First-principles data

Crystal & Space group & Method & Result \\
\hline
Ba$_{2}$SiGeO$_{6}$ & P2$_{1}$, no. 4 & PBEsol & crystal density 4.811 g/cm^3; average distance from each atom to its closest neighbor 1.861 Å; lattice parameter a 4.567 Å; b-axis length 12.64 Å; c-axis length 5.636 Å; interaxial angle β in the conventional cell 90.19 ° \\
ScZnGaO$_{4}$ & Imma, no. 74 & DD-PBE0 & theoretical VBM–CBM gap 5.2 eV \\